First-principles data

Crystal; System; Functional; Remark; Result
otherwise hydrogen-saturated 2×1 silicon (001) surface; band of the bend of GeH bonded to Ge and two Si (2 modes per cell) at the reacting site after the step SiH4(g) → SiH3* + H* (at the two atoms of one dimer (bare Ge and bare Ge)), 2.4 nm² supercell; DFT-PBEsol; "not checked against measurements; the product may have lower forms; rough, from few k-points"; in-plane IR intensity per cell (x + y) 640 km/mol
β-Si3N4(0001) with NH2 and NH coverages of 6.0 and 6.0 nm⁻²; band of the antisymmetric C-H stretch of CH3 bonded to Si (6 modes per cell) at the reacting site after the step N-H* + SiMe3Cl → N-SiMe3* + HCl, 1.5 nm² supercell; rev-vdW-DF2; "not checked against measurements; the product may have lower forms"; IR intensity per cell with the field normal to the surface 35 km/mol
a-SiO2 terminated by OH at an areal density of 4.1 nm⁻²; "band of the bend of OH bonded to Si (mixed with the Si-O stretch of OH bonded to Si; motion of the slab's own bonds; the higher in wavenumber of 2 such; one mode per cell) at the reacting site after the step O-H* + O-SiMe2(NMe2)* → (O)2SiMe2* + HNMe2 (earlier: SiMe2(NMe2)2 binds at O-H and loses NMe2 as HNMe2), 1.5 nm² supercell"; r2SCAN+rVV10; "not checked against measurements; one small patch, and a learned potential made the glass; the product may have lower forms"; IR intensity per cell with the field normal to the surface 36 km/mol
bare (-111) surface of monoclinic HfO2; "band of the C-H stretch of CH3 bonded to N (the 3rd highest in wavenumber of 3 such; one mode per cell) at the reacting site after the step SiMe3(NMe2) → SiMe3* + NMe2*, 1.3 nm² supercell"; DFT-PBEsol; "not checked against measurements; the product may have lower forms"; IR intensity per cell with the field normal to the surface 8.2 km/mol
Ge(100)-(2×1) with the dangling bond of each dimer atom saturated by H; band of the bend of GeH bonded to three Ge (4 modes per cell) at the reacting site after the step Ge-H* + MoO2Cl2 → Ge-MoO2Cl* + HCl, 1.3 nm² supercell; rev-vdW-DF2; "not checked against measurements; the product may have lower forms"; IR intensity per cell with the field normal to the surface 0.9 km/mol
clean Si0.75Ge0.25(001)-2×1; band of the umbrella of SiH3 bonded to Si (one mode per cell) at the reacting site after the step SiH4(g) → SiH3* + H* (at the two atoms of one dimer (bare Si and bare Si)), 2.4 nm² supercell; rev-vdW-DF2; "not checked against measurements; the product may have lower forms"; IR intensity per cell with the field normal to the surface 100 km/mol
bare AlN(10-10); "band of the antisymmetric deformation of CH3 bonded to N (the higher in wavenumber of 2 such; 2 modes per cell) at the reacting site after the step SiMe3(NMe2) → SiMe3* + NMe2*, 0.9 nm² cell"; r2SCAN+rVV10; "not checked against measurements; the product may have lower forms"; IR intensity per cell with the field normal to the surface 3.0 km/mol